First-principles data

* Ca2CuO3 [Immm], Al(Cu) defect, 1 in 5: r²SCAN+SOC (remark: doubtful: it includes the strain energy of another functional's geometry) substitution energy E_sub -3.5 eV
* GePtRh [F-43m], Ni(Rh) defect, 1 in 8: DFT (r2SCAN) substitution energy E_sub 0.5 eV
* ordered SnS1.5Te0.5 [P1], As(Te) defect (site 1 of 2), 1 in 4: rVV10 (remark: doubtful) substitution energy E_sub 0.6 eV
* C2NiTi4 [Cmcm], Al(Ni) defect, 1 in 6: DFT (r2SCAN) substitution energy E_sub 0.6 eV
* AsAuPd5 [P4/mmm], Zn(Pd) defect (11-fold site), 1 in 20: DFT-PBEsol substitution energy E_sub -0.2 eV
* Ba3ZrRu2O9 [P63/mmc], Sn substituting for Ru, 1 in 4: revTPSS (remark: doubtful: it includes the strain energy of another functional's geometry) substitution energy E_sub -1.7 eV
* AsBePSn [Cc], B(Be) defect, 1 in 8: r²SCAN+D3(BJ)-ATM substitution energy E_sub 1.8 eV
* CaGeZn [P6_3/mmc], Ni(Zn) defect, 1 in 8: PET-OMat-S (machine-learned potential) substitution energy E_sub 0.2 eV
* Mg2Rh3W [P4/mmm], Pb(Mg) defect, 1 in 8: r²SCAN+SOC substitution energy E_sub 0.6 eV
* B11 TiAu [P4/nmm], Pb substituting for Au, 1 in 16: hybrid DFT (HSE06) substitution energy E_sub 1.1 eV
* A15 W, Mn(W) defect (12-fold site), 1 in 32: DFT (r2SCAN) (remark: doubtful: it includes the strain energy of another functional's geometry) substitution energy E_sub 0.4 eV
* Rb2NaCuF6 [Fm-3m], Cd substituting for Cu, 1 in 4: optB86b-vdW (remark: doubtful: it includes the strain energy of another functional's geometry) substitution energy E_sub 0.0 eV